First-principles data

Within r2SCAN+U, PuFeRa2O6 in Fm-3m is found to have a magnitude of the O quadrupole coupling constant of 3.44 MHz and a highest zero-field quadrupole resonance frequency of the O nuclei of 1.03 MHz.
AlRuLa in Pnma was studied in r²SCAN, where its magnitude of the Ru quadrupole coupling constant equals 87.5 MHz, its highest zero-field quadrupole resonance frequency of the Ru nuclei equals 26.2 MHz, its principal component of the electric field gradient at the aluminum site equals -0.88 ×10²¹ V/m², its EFG asymmetry parameter η at the Al site equals 0.96, its magnitude of the Al quadrupole coupling constant equals 3.10 MHz and its highest zero-field quadrupole resonance frequency of the Al nuclei equals 0.826 MHz.
VTa2Te6 in C2/m was studied in r2SCAN+rVV10, where its magnitude of the V quadrupole coupling constant equals 3.12 MHz and its highest zero-field quadrupole resonance frequency of the V nuclei equals 0.617 MHz.
AlScSe3 in Pnma was studied in r2SCAN+rVV10, where its magnitude of the Al quadrupole coupling constant equals 1.67 MHz and its highest zero-field quadrupole resonance frequency of the Al nuclei equals 0.459 MHz.
AuCoCs2I6 in Fmmm was studied in r2SCAN+U+rVV10, where its magnitude of the Co quadrupole coupling constant equals 61.9 MHz and its highest zero-field quadrupole resonance frequency of the Co nuclei equals 12.8 MHz.
AlGaNi4Ti2 in P-3m1 was studied in r²SCAN, where its magnitude of the Ga quadrupole coupling constant equals 50.1 MHz, its highest zero-field quadrupole resonance frequency of the Ga nuclei equals 25.0 MHz, its principal component of the electric field gradient at the aluminum site equals 4.37 ×10²¹ V/m², its EFG asymmetry parameter η at the Al site equals 0.00, its magnitude of the Al quadrupole coupling constant equals 15.5 MHz and its highest zero-field quadrupole resonance frequency of the Al nuclei equals 4.64 MHz.
Within r2SCAN+U+rVV10, Mn3CaCl8 in R-3m is found to have a magnitude of the Mn quadrupole coupling constant of 11.3 MHz and a highest zero-field quadrupole resonance frequency of the Mn nuclei of 3.25 MHz.
Within r2SCAN+rVV10, Ga2InCsI8 in R-3 is found to have a magnitude of the In quadrupole coupling constant of 6.70 MHz, a highest zero-field quadrupole resonance frequency of the In nuclei of 1.12 MHz, a principal component of the electric field gradient at the gallium site of -1.02 ×10²¹ V/m², an EFG asymmetry parameter η at the Ga site of 0.00, a magnitude of the Ga quadrupole coupling constant of 4.20 MHz and a highest zero-field quadrupole resonance frequency of the Ga nuclei of 2.10 MHz.